When TlScSe2 (P63/mmc) is calculated with r2SCAN + SOC, the hole-band spin splitting is 0.00 meV, the α (VB spin splitting) is 0.00 eV Å, the spin splitting ΔCB is 0.00 meV and the spin-splitting parameter α of the conduction band is 0.00 eV Å.
We ran r2SCAN + SOC on CaZnF4 (P21/c) and found that its hole-band spin splitting is 0.00 meV, its α (VB spin splitting) is 0.00 eV Å, its spin splitting ΔCB is 0.00 meV and its spin-splitting parameter α of the conduction band is 0.00 eV Å.
When monoclinic Cs2 Se3 Si1 (C2/m) is calculated with r2SCAN + SOC, the hole-band spin splitting is 0.00 meV, the α (VB spin splitting) is 0.00 eV Å, the spin splitting ΔCB is 0.00 meV and the spin-splitting parameter α of the conduction band is 0.00 eV Å.
When orthorhombic Ba2 Mg1 S3 (Pnma) is calculated with r2SCAN + SOC, the hole-band spin splitting is 0.00 meV, the α (VB spin splitting) is 0.00 eV Å, the spin splitting ΔCB is 0.00 meV and the spin-splitting parameter α of the conduction band is 0.00 eV Å.
When trigonal As2 Ge2 Te5 (P-3m1) is calculated with r2SCAN + SOC, the hole-band spin splitting is 0.00 meV, the α (VB spin splitting) is 0.00 eV Å, the spin splitting ΔCB is 0.00 meV and the spin-splitting parameter α of the conduction band is 0.00 eV Å.
We ran r2SCAN + SOC on monoclinic Cl2 I1 N1 Y2 (C2/m) and found that its hole-band spin splitting is 0.00 meV, its α (VB spin splitting) is 0.00 eV Å, its spin splitting ΔCB is 0.00 meV and its spin-splitting parameter α of the conduction band is 0.00 eV Å.
When K2Sn(SO4)2 (R-3m) is calculated with r2SCAN + SOC, the hole-band spin splitting is 0.00 meV, the α (VB spin splitting) is 0.00 eV Å, the spin splitting ΔCB is 0.00 meV and the spin-splitting parameter α of the conduction band is 0.00 eV Å.
When triclinic C9H7CrNO3 (P-1) is calculated with r2SCAN + SOC, the hole-band spin splitting is 0.00 meV, the α (VB spin splitting) is 0.00 eV Å, the spin splitting ΔCB is 0.00 meV and the spin-splitting parameter α of the conduction band is 0.00 eV Å.
When trigonal Pa2 Se6 Sr1 (P-31m) is calculated with r2SCAN + SOC, the hole-band spin splitting is 0.00 meV, the α (VB spin splitting) is 0.00 eV Å, the spin splitting ΔCB is 0.00 meV and the spin-splitting parameter α of the conduction band is 0.00 eV Å.
We ran r2SCAN + SOC on monoclinic In5 S8 Tl1 (Cm) and found that its hole-band spin splitting is 6 meV, its spin splitting ΔCB is 11 meV and its spin-splitting parameter α of the conduction band is 0.19 eV Å.
We ran r2SCAN + SOC on rhombohedral Cl6 Sn1 Zr1 (R-3) and found that its hole-band spin splitting is 0.00 meV, its α (VB spin splitting) is 0.00 eV Å, its spin splitting ΔCB is 0.00 meV and its spin-splitting parameter α of the conduction band is 0.00 eV Å.
When orthorhombic H1 O3 P1 Rb2 (Pnma) is calculated with r2SCAN + SOC, the hole-band spin splitting is 0.00 meV, the α (VB spin splitting) is 0.00 eV Å, the spin splitting ΔCB is 0.00 meV and the spin-splitting parameter α of the conduction band is 0.00 eV Å.
When Ba8Ti3Nb4O24 (P3m1) is calculated with r2SCAN + SOC, the hole-band spin splitting is 0.00 meV and the spin splitting ΔCB is 0.00 meV.
When rhombohedral Ag1 Cl6 Na1 Pb2 (R3) is calculated with r2SCAN + SOC, the hole-band spin splitting is 31 meV, the spin splitting ΔCB is 260 meV and the spin-splitting parameter α of the conduction band is 0.89 eV Å.
We ran r2SCAN + SOC on K2Hf2O5 (Pnna) and found that its hole-band spin splitting is 0.00 meV, its α (VB spin splitting) is 0.00 eV Å, its spin splitting ΔCB is 0.00 meV and its spin-splitting parameter α of the conduction band is 0.00 eV Å.
When tetragonal K4 O5 Te1 (I4) is calculated with r2SCAN + SOC, the hole-band spin splitting is 0.00 meV and the spin splitting ΔCB is 0.00 meV.